Simulation summary

When the reaction O-H* + YCp3 → O-Y(C5H5)2* + CpH (first ligand exchange) on (0001) surface of α-Al₂O₃, hydroxylated with 15.3 bridging OH per nm² (1.37 nm² cell) is calculated with HSE06-D3(BJ)//r2SCAN+rVV10 (remark: r2SCAN+rVV10 missed its lab check on barriers), the activation barrier (from the adsorbed state) is 1.09 eV, the transition-state energy (relative to the separated reactants) is -0.13 eV, the reverse barrier (from the adsorbed products) is 1.26 eV and the overall barrier (largest rise from any state to a later one, desorption included) is 1.09 eV.
When an In atom (neighbours O at 2.17, 2.17, 2.20, 2.21, 2.22 and 2.30 Å; nearest metal Ga at 3.09 Å) in a-InGaO (In:Ga = 1:1) (defect-free, quenched sample 8) is calculated with r2SCAN ΔSCF (remark: not checked against measurements; a learned potential made the glass), the core-level In 3d binding-energy shift (relative to its element's mean in the defect-free film) is -0.15 eV.
When dissociation of adsorbed SiH₃CH₃ into SiH₂CH₃* and H* on Si-terminated TaSi₂(101̄2) bearing 7.9 CH₃O per nm² (1.53 nm² cell) is calculated with optB88-vdW//rev-vdW-DF2 (remark: the same calculation in rev-vdW-DF2 missed its lab check on clean surfaces' barriers; the surface itself rearranges; the layer rearranges into a lower form than its reference; an adsorbed state may be short-lived; it may split as it lands; the layer has a lower arrangement that the search missed; counts from the reactant's rearranged layer; the top may be too high, as its layer is in a higher form than the reactant's; the search may have missed a lower arrangement of the layer; may include a further rebuilding of the surface; the barrier may be far too high, as the top wasn't joined to the reactant; no saddle, as the path falls straight to the products), the energy of the proposed path's top above the adsorbed reactant is 0.66 eV.
When F_O in ordered Hf₀.₅Zr₀.₅O₂ (space group Pc, No. 7) (on the O site with 1 Hf + 2 Zr neighbours at a mean 2.11 Å, net spin 0 μB at charge +1 and 1 μB at charge 0, in a metastable form at charge +1) is calculated with HSE06 (remark: the host also self-traps holes; such values missed their lab check), the emission width at 0 K (hole capture at charge 0) is 0.56 eV.
We ran r2SCAN+rVV10 on diamond(100)-(2×1), with one H on each dimer atom, after replacing 7.9 H per nm² by Cl (1.01 nm² cell) and found that its mean Bader charge before the modification (surface C bonded to 1 Cl of the added atoms) is 0.01 e, its mean Bader charge after the modification (surface C bonded to 1 Cl of the added atoms) is 0.12 e, its mean length of the intact back bonds to C before the modification (surface C bonded to 1 Cl of the added atoms) is 1.566 Å and its mean length of the intact back bonds to C after the modification (surface C bonded to 1 Cl of the added atoms) is 1.566 Å.
We ran HSE06-D3(BJ)//r2SCAN+rVV10 on the reaction N-H* + P(NMe2)3 → N-P(NMe2)2* + HNMe2 (first ligand exchange) on β-Si₃N₄(0001) functionalized with 6.0 NH₂ and 6.0 NH per square nanometer (1.50 nm² cell) (remark: not checked against measurements) and found that its adsorption energy before reaction (negative if bound) is -0.70 eV, its reaction energy (from the separated reactants to the separated products) is -0.58 eV, its reaction energy (from the separated reactants to the adsorbed products, before desorption) is -1.01 eV and its desorption energy of the gaseous product is 0.42 eV.
When an O atom (bonded to 3 Ga; 3.85 Å from the defect) at interstitial H (charge -1; as a hydroxyl; nearest metals Ga at 2.4 Å, In at 2.6 Å, Ga at 2.6 Å, Ga at 2.9 Å and In at 3.2 Å) in a-InGaO (In:Ga = 1:5) is calculated with r2SCAN (remark: such values missed their lab check; a learned potential made the glass; metals trap two of the electrons, and in HSE06 such forms are almost never as stable as charge +1; includes a lasting rearrangement of the glass), the quadrupole coupling C_Q of ¹⁷O is 6.78 MHz and the field-gradient asymmetry η is 0.39.
When an In atom (neighbours O at 2.06, 2.08, 2.10, 2.19 and 2.20 Å; nearest metal Ga at 3.24 Å; 2.18 Å from the defect) at an O vacancy (charge +2; the missing O was bonded to 4 In; nearest metals In at 2.2 Å, In at 2.4 Å, In at 2.7 Å, In at 2.7 Å and In at 3.3 Å) in a-InGaO (In:Ga = 3:1) is calculated with r2SCAN (remark: not checked against measurements; a learned potential made the glass; includes a lasting rearrangement of the glass; without the cell's charged background, about 0.2 eV higher per unit of positive charge; with the core hole its sign may differ), the initial-state In 1s binding-energy shift (relative to its element's mean in the defect-free film) is 0.45 eV and the initial-state In 1s binding-energy shift (relative to the same atom without the defect) is 0.40 eV.
When the reaction Cu(P(CH3)3)(acac)(g) + 3 Al(C2H5)3(g) → CuAl2(s) + Al(C2H5)2(acac)(g) + P(CH3)3(g) + 7/2 C2H4(g) + 7/2 C2H6(g) (acac: acetylacetonate) is calculated with RPBE//rev-vdW-DF2 (remark: this method missed its lab check, putting depositions too far uphill), the electronic reaction energy is -2.64 eV, the reaction free energy with each gas at 1 bar (200 °C) is -5.57 eV, the reaction free energy with each gas at 1 bar (300 °C) is -6.14 eV and the reaction free energy with each gas at 1 bar (400 °C) is -6.69 eV.
We ran LDA on the 8-formula-unit SrTiO₃ perovskite supercell with 4 Ba substituted for Sr and 4 Hf for Ti (one quasi-random cell, stress-free, space group Cc, pseudocubic axes a ≤ b ≤ c) (remark: not checked against measurements; the cell is polar, so this may be a frozen ferroelectric's response; omits the quantum motion that keeps real SrTiO3 non-polar; includes local shifts around the defects) and found that its ionic polarization from formal charges is 11.9 μC/cm².
When monolayer α-In₂Se₃ (at -2% biaxial strain, in a form with sixfold metals and the middle anion off-centre, on the polar form's lattice) is calculated with LDA (remark: not checked against measurements), the energy relative to the polar form is -70.19 meV per 5-atom cell.
When a W atom (bonded to 5 Cl, and to 4 Co of the surface) of intact adsorbed WCl5 on Co(0001) (clean surface) (coverage 1.19 per nm²) is calculated with r2SCAN+rVV10, the shortest bond length W-Cl is 2.34 Å, the longest bond length W-Cl is 2.52 Å, the shortest bond length W-Co (to the surface) is 2.44 Å, the longest bond length W-Co (to the surface) is 3.01 Å and the height above the adsorbate-free surface's top heavy atom is 2.1 Å.